| Compound | Case | Functional | Remark | Result |
|---|---|---|---|---|
| ZnTe (F-43m) with Sb on 6.25% of the Te sites (1.1×10²¹ cm⁻³) | periodic array of neutral dopants, at the undoped r2SCAN+rVV10 lattice, no spin-orbit coupling | LAK on r2SCAN geometries | the same calculation in HSE06 missed its lab check | optical band gap widening of the undoped host with the same number of holes in the rigid-band model 0.454 eV; optical mass m_opt of the pristine host in the rigid-band approximation (RBA) at equivalent hole doping 0.548 m_0; bare plasma energy for the same number of holes in the rigid bands of the undoped host 1.67 eV |
| Ce-doped MgZnO2 (Pmc2₁) with 3.12% of the Zn sites replaced by Ce (6.6×10²⁰ cm⁻³) | ordered alloy, periodic array of neutral dopants, at the undoped r2SCAN lattice, no spin-orbit coupling | LAK on r2SCAN geometries | the same calculation in HSE06 missed its lab check | Moss–Burstein shift from rigid-band filling of the pure host to the same electron concentration 0.746 eV; electron optical mass (pristine host, rigid-band model, same carrier concentration) 0.441 m_0; unscreened Drude plasma frequency of the pure host with equivalent rigid-band electron doping 1.44 eV |
| beryllium-doped germanium (Fd-3m) with a substitutional dopant concentration of 6.8×10²⁰ cm⁻³ (1.56 at.%) | periodic array of neutral dopants, at the undoped r2SCAN lattice, no spin-orbit coupling, conduction band edge taken at L | TASK on r2SCAN geometries | the same calculation in HSE06 missed its lab check | doping-induced increase in optical bandgap 0.977 eV; hole Drude effective mass 0.299 m_0; ω_p (unscreened) 2.51 eV |
| CdS:Al (wurtzite, P6₃mc) with Al replacing 1.39% of the Cd atoms (2.8×10²⁰ cm⁻³) | periodic array of neutral dopants, at the undoped r2SCAN+rVV10 lattice, no spin-orbit coupling | r²SCAN | the same calculation in HSE06 missed its lab check | Moss–Burstein shift from rigid-band filling of the pure host to the same electron concentration 0.768 eV; electron optical mass (pristine host, rigid-band model, same carrier concentration) 0.305 m_0; unscreened Drude plasma frequency of the pure host with equivalent rigid-band electron doping 1.12 eV |